Simulation summary

Formula; Symmetry; Functional; Cell volume per atom [Å³ per atom]
Cr4Ru; I4/m; r2SCAN meta-GGA; 11.8